Calculated properties

Pd4Si, thin (101)-oriented layer, thickness ≈ 9 Å, Ag substituted for the outermost Pd by r2SCAN => density of states within about 0.2 eV of the Fermi level 0.347 states/eV per atom
SrCaPtAl(11-20) surface [R3m], film thickness 12.9 Å by HSE06 => density of states within about 0.2 eV of the Fermi level 0.669 states/eV per atom
W2B3(100) surface [Imm2], film thickness 6.1 Å by PBEsol => density of states within about 0.2 eV of the Fermi level 0.302 states/eV per atom
ordered Ba0.75Ca0.25(110) surface [P4/mmm], film thickness 16.9 Å by optB88-vdW => density of states within about 0.2 eV of the Fermi level 1.574 states/eV per atom
La4In2O [I4/mmm] by HSE06 => density of states within about 0.2 eV of the Fermi level 0.428 states/eV per atom
Ti3Nb(010) surface [Amm2], film thickness 7.9 Å by vdW-DF-cx => density of states within about 0.2 eV of the Fermi level 1.368 states/eV per atom
TaPd3(100) surface [Pmmn], film thickness 4.5 Å by rev-vdW-DF2 => density of states within about 0.2 eV of the Fermi level 0.765 states/eV per atom
La2Ir2Pt2P3 [I-4m2] by SOGGA => density of states within about 0.2 eV of the Fermi level 0.373 states/eV per atom
ScAlGe(100) surface [P4/nmm], film thickness 7.7 Å by HISS => density of states within about 0.2 eV of the Fermi level 0.429 states/eV per atom
Ta3Al2(100) surface [P4/mbm], film thickness 17.3 Å by r2SCAN => density of states within about 0.2 eV of the Fermi level 0.483 states/eV per atom
Ca2Pd2Au3(001) surface [C2/m], film thickness 19.2 Å by PBEsol => density of states within about 0.2 eV of the Fermi level 0.342 states/eV per atom
Ca5Pd4Ag(110) surface [P4/mmm], film thickness 9.9 Å by r²SCAN+SOC => density of states within about 0.2 eV of the Fermi level 0.335 states/eV per atom
FeCo4Ga5 [P4/mmm] by HSE06 (remark: doubtful: the run may have ended in a false, metastable or unconverged electronic or spin state) => density of states within about 0.2 eV of the Fermi level 0.224 states/eV per atom, spin polarisation near the Fermi level -3.37 %, largest spin moment on one atom 0.961 μB
ScZnSn(010) surface [Pnma], film thickness 8.6 Å by PBEsol => density of states within about 0.2 eV of the Fermi level 0.663 states/eV per atom
InBi [P4/nmm] by r2SCAN => density of states within about 0.2 eV of the Fermi level 0.258 states/eV per atom, mean Fermi velocity 7.041 10⁵ m/s
TaCo2Al5(100) surface [I4/mmm], film thickness 9.7 Å by PBEsol => density of states within about 0.2 eV of the Fermi level 0.568 states/eV per atom, spin polarisation near the Fermi level -12.56 %, largest spin moment on one atom 0.549 μB
PtSeTe [P21/m], (010) surface, 5.9 Å film by AM05 (remark: doubtful) => density of states within about 0.2 eV of the Fermi level 0.474 states/eV per atom
L21 TiPd2Al by optB86b-vdW => density of states within about 0.2 eV of the Fermi level 0.858 states/eV per atom, mean Fermi velocity 3.007 10⁵ m/s
RuRh4Pt4 [I4/mmm], (100) surface, 16.3 Å film by r²SCAN+SOC => density of states within about 0.2 eV of the Fermi level 1.417 states/eV per atom
YCu2Si2, thin (100)-oriented layer, around 8 Å in thickness by r2SCAN => density of states within about 0.2 eV of the Fermi level 0.374 states/eV per atom
HfTaSi, (001) film, about 7 Å thick (on the ordered crystal's own axes) by WC => density of states within about 0.2 eV of the Fermi level 0.595 states/eV per atom
Pd2AgSn(110) surface [Fm-3m], film thickness 9.0 Å by r²SCAN+SOC => density of states within about 0.2 eV of the Fermi level 0.415 states/eV per atom
VMo6(0001) surface [R-3m], film thickness 6.3 Å by PBEsol => density of states within about 0.2 eV of the Fermi level 0.998 states/eV per atom
Pt8Ag [P-31m] by r2SCAN => density of states within about 0.2 eV of the Fermi level 1.373 states/eV per atom